crystal  symmetry  system  theory  result
Zr4Ru  #87  (1 1 0)-oriented surface  DFT (r2SCAN)  work function 3.59 eV
ZrVFe4  F-43m  -  DFT (r2SCAN)  volume 13.8 Å³ per atom
Pt3CTe  #7  -  PET-MAD, harmonic, on a structure that the potential relaxed and DFT didn't  lowest optical phonon at Γ (negative if imaginary) by a learned potential -10 cm⁻¹; highest phonon at Γ without the LO shift by a learned potential 1677 cm⁻¹; lowest phonon among the waves that double the cell (negative if imaginary) by a learned potential -10 cm⁻¹; top of the phonon spectrum by a learned potential 1694 cm⁻¹
IrSbTe4  #2  -  r2SCAN+rVV10  volume 28.9 Å³ per atom
Mg3Ru2In5  #8  -  DFT (r2SCAN)  net moment 0.00 μB per atom
TlAgZn2O4  #166  (10-14)-oriented surface  DFT (r2SCAN)  surface energy 0.75 J/m²
Cr2RuS5  #31  -  r2SCAN+rVV10  density 4.71 g/cm³; cohesive energy 4.56 eV/atom; states at Fermi level 0.032 per eV per atom
Zn4SiN4  #36  -  DFT (r2SCAN)  volume 13.2 Å³ per atom
CoNi2Zn  #225  double counting: fixed, kelvin: 600  PBEsol+DMFT at 600 K with a fixed double counting  magnetic ions' share of the states at the poorer edge of the gap by DMFT, taken as 0 if there is no gap or a wide band sets it 0.00 %; mean lasting moment of the Co atoms by DMFT 1.70 μB
Mn2Pd5Au5  #12  -  DFT (r2SCAN)  density 14.12 g/cm³; energy above competing phases 10 meV/atom; cohesive energy 3.97 eV/atom; states at Fermi level 0.29 per eV per atom
Zr2Co3Al  #166  element: H  DFT (r2SCAN)  mean binding energy of H in the voids 0.37 eV; swelling on filling with H 16.0 %; H atoms taken up per formula unit 6; energy above rivals once filled with H 110 meV per atom; volume that each H atom adds 2.4 Å³
Ca3Y3Ni4Al6O24  #167  -  DFT (r2SCAN)  net moment 0.03 μB per atom
CdBr2Cl3  #2  -  r2SCAN+rVV10  energy of formation -0.72 eV per atom
VRh  #221  -  r2SCAN+rVV10  density 9.26 g/cm³; energy above competing phases 153 meV/atom; cohesive energy 5.66 eV/atom; states at Fermi level 1.07 per eV per atom
La5Cu2As  #14  no spin  DFT (r2SCAN)  volume 28.4 Å³ per atom
TiCr3B8  #160  -  DFT (r2SCAN)  net moment 0.00 μB per atom
Co2Zn3Sb4  #12  -  r2SCAN+rVV10  net moment 0.00 μB per atom
LaYSiS5  #14  -  r2SCAN+rVV10  density 3.63 g/cm³; energy above competing phases 58 meV/atom; cohesive energy 5.41 eV/atom
La3Cu2O7  #63  -  r2SCAN linear response  magnon bandwidth by linear response 503 meV; Curie-Weiss temperature by linear response -197 K; magnon speed by linear response 146.7 km/s; mean-field Néel temperature by linear response 741 K
Ca3LaMnBi5  #25  -  DFT (r2SCAN)  largest atomic moment 4.28 μB; magnetisation 0.01 T; size of the spin polarisation at Fermi level 16 %; lead of parallel spins over the best other order -221 meV per magnetic atom
La2BiS5  I4/mmm  -  r2SCAN+rVV10  energy of formation -1.52 eV per atom
SrNbWTe5  #125  -  DFT (r2SCAN)  volume 29.9 Å³ per atom
Rb2FeAl3  #129  -  DFT (r2SCAN)  volume 34.9 Å³ per atom
YNbPd2Se5  #25  -  r2SCAN+rVV10  energy above competing phases 81 meV/atom; states at Fermi level 0.27 per eV per atom
Ga4O3  #14  -  DFT (r2SCAN)  density 5.04 g/cm³; energy above competing phases 24 meV/atom; cohesive energy 4.33 eV/atom; states at Fermi level 0.03 per eV per atom
Sr2ScO3  #71  -  DFT (r2SCAN)  bulk modulus 97 GPa
Ag26W7O34  #5  -  hybrid DFT (HSE06)  computed band gap 2.61 eV
AgSi3As5  #14  -  r2SCAN+rVV10  density 4.63 g/cm³; energy above competing phases 56 meV/atom; cohesive energy 3.70 eV/atom; states at Fermi level 0.08 per eV per atom
Rb2CoO3  Cmce  -  DFT (r2SCAN)  volume 18.9 Å³ per atom
Ba2CaRuSb3  #11  compare: mixture  DFT (LDA)  computed band gap in LDA 0.00 eV
TiTaMn4  #186  -  DFT-PBEsol  volume 12.4 Å³ per atom
Li(CF4)2(PF6)  #2  -  r2SCAN+rVV10  energy of formation -2.44 eV per atom